Simulation summary

formula & symmetry & functional & N(E) within ~0.4 eV of E$_{F}$ [states/eV per atom] & spin polarisation near the Fermi level [%] & max. atomic spin moment m$_{s}$ [Bohr magnetons] \\
\hline
Sc$_{2}$IrCo & Fm-3m, No. 225 & vdW-DF-C09 & 0.429 & 11.22 & 0.436 \\